First-principles data

Formula & Space group & System & Functional & H₂ adsorption energy ΔE_ads in the molecular state from r2SCAN [eV] \\
\hline
Sc₂NiSi₃ & Fmmm, no. 69 & (111) facet & r²SCAN & -0.20 \\
Ba3Ta5O15 & P4/mbm & (110) surface & r²SCAN & -0.16 \\
In3GaO6 & Ia-3 & (111) surface & r²SCAN & -0.09 \\
K2TiTeS2 & Cmcm & (001) surface & r²SCAN & -0.06 \\
Ba₄AuSi₃ & Pmm2, no. 25 & (001) facet & r²SCAN & -0.16 \\
MgTi3N4 & Cmmm & (201) surface & r²SCAN & -0.07 \\
Sc₃SbTe₂ & R3̄m, no. 166 & (011̄2) facet & r²SCAN & -0.22 \\
chalcopyrite MgSiAs2 & I-42d & (102) surface & r²SCAN & -0.11 \\